According to HSE06 ΔSCF on r²SCAN+rVV10 geometries, a surface Hf atom (bonded to 4 O, and to O of the adsorbate; 0.8 Å below the adsorbate-free surface's top heavy atom) beside intact adsorbed HCOOH on pristine monoclinic HfO2(001) (at a coverage of 0.95/nm²) (remark: its lab check passed, but had no case like this; the surface is metastable, as it has a lower form; at best metastable, as a reacted form is lower; a bond of the surface opens; less sure for a transition metal in a compound) has a Hf 4f7/2 CLS relative to the substrate component of -0.15 eV.